Computed values

Task: estimate the DFT-PBEsol result for Ge3MoSi3W2 (space group C2, No. 5).
Answer: energy of mixing from W2MoSi6 and W2MoGe6 in the C222 structure 30.84 meV/atom